Computed values

With transition-state theory on ωB97M-V//r²SCAN+rVV10, we obtain for hexanethiol adsorbed on amorphous SiO2 with 4.1 OH per nm² (1.45 nm² cell, gas at 10 Pa) (remark: not checked against measurements; one patch of a glass that a learned potential made; the slab has a lower form) a base-10 logarithm of the equilibrium fractional coverage of the intact adsorbate at 250 °C, without reactions of -4.6.
Calculations on MoOF4 adsorbed on a full inhibitor layer of acetylacetone (enol) (bound by Hacac → C5H7O2* + ½ H2; 3.4 per nm²) on clean TiN (100) facet (1.78 nm² cell, gas at 10 Pa) with transition-state theory on optB88-vdW//r²SCAN+rVV10 (remark: not checked against measurements; each molecule is taken to wait as the bound ion; its electronic state is in doubt; the adsorbed precursor is ionized, so this holds only at about one per cell; with estimated vibrations) yield a base-10 logarithm of the equilibrium fractional coverage of the intact adsorbate at 400 °C, without reactions of -0.5.
With transition-state theory on rev-vdW-DF2//r²SCAN+rVV10, we obtain for tricarbonyl(trimethylenemethane)ruthenium adsorbed on a full inhibitor layer of (dimethylamino)trimethylsilane (bound by SiMe3(NMe2) + H* → SiC3H9* + C2H7N; 2.5 per nm²) on amorphous HfO₂ with 6.7×10¹⁴ OH/cm² (1.19 nm² cell, gas at 10 Pa) (remark: not checked against measurements; one patch of a glass that a learned potential made; with estimated vibrations) a base-10 logarithm of the equilibrium fractional coverage of the intact adsorbate at 250 °C, without reactions of -9.0.
Calculations on bis(2,4-dimethylpentadienyl)ruthenium adsorbed on β-Si₃N₄(0001) with 6.0 OH/nm² and 6.0 NH/nm² (1.50 nm² cell, gas at 10 Pa) with transition-state theory on optB88-vdW//r²SCAN+rVV10 (remark: not checked against measurements; the slab has a lower form) yield a base-10 logarithm of the equilibrium fractional coverage of the intact adsorbate at 250 °C, without reactions of -4.9.
With transition-state theory on r²SCAN+rVV10, we obtain for MoCl5 adsorbed on a full inhibitor layer of aniline (bound by aniline → C6H6N* + ½ H2; 2.0 per nm²), less one molecule per cell, on clean (110) facet of W (1.48 nm² cell, gas at 10 Pa) (remark: not checked against measurements; with estimated vibrations) a base-10 logarithm of the equilibrium fractional coverage of the intact adsorbate at 400 °C, without reactions of 0.0.
With transition-state theory on optB88-vdW//r²SCAN+rVV10, we obtain for MoOCl4 adsorbed on amorphous Al2O3 with 7.2 OH per nm² (1.11 nm² cell, gas at 10 Pa) (remark: not checked against measurements; includes a surface proton's move; one patch of a glass that a learned potential made; the slab has a lower form) a base-10 logarithm of the equilibrium fractional coverage of the intact adsorbate at 250 °C, without reactions of -0.4.
Calculations on tetrakis(dimethylamido)hafnium adsorbed on a full inhibitor layer of benzaldehyde (bound by benzaldehyde → C7H5O* + ½ H2; 2.5 per nm²), less one molecule per cell, on clean (0001) facet of Ru (1.57 nm² cell, gas at 10 Pa) with transition-state theory on rev-vdW-DF2//r²SCAN+rVV10 (remark: not checked against measurements; the inhibitors move aside, over an unknown barrier; with estimated vibrations) yield a base-10 logarithm of the equilibrium fractional coverage of the intact adsorbate at 250 °C, without reactions of -12.0.
Calculations on bis(ethylcyclopentadienyl)ruthenium adsorbed on a full inhibitor layer of hexanethiol (bound by HexSH → C6H13S* + ½ H2; 6.1 per nm²), less one molecule per cell, on clean (111) facet of Cu (1.48 nm² cell, gas at 10 Pa) with transition-state theory on optB88-vdW//r²SCAN+rVV10 (remark: not checked against measurements; with estimated vibrations) yield a base-10 logarithm of the equilibrium fractional coverage of the intact adsorbate at 250 °C, without reactions of -7.0.
With transition-state theory on r²SCAN+rVV10, we obtain for bis(ethylcyclopentadienyl)ruthenium adsorbed on a full inhibitor layer of butylphosphonic acid (bound by BuPO3H2 → PC4H10O3* + ½ H2; 5.9 per nm²) on clean (110) facet of Mo (1.54 nm² cell, gas at 10 Pa) (remark: not checked against measurements; with estimated vibrations) a base-10 logarithm of the equilibrium fractional coverage of the intact adsorbate at 250 °C, without reactions of -9.9.
With transition-state theory on r²SCAN+rVV10, we obtain for MoCl5 adsorbed on a full inhibitor layer of ethanol (bound by EtOH + OH* → C2H5O* + H2O; 4.7 per nm²) on amorphous Ta₂O₅ with 4.7×10¹⁴ OH/cm² (1.27 nm² cell, gas at 10 Pa) (remark: not checked against measurements; it binds more strongly between the inhibitors; one patch of a glass that a learned potential made; rates may be too high at low temperature; the slab has a lower form; with estimated vibrations) a base-10 logarithm of the equilibrium fractional coverage of the intact adsorbate at 400 °C, without reactions of -9.4.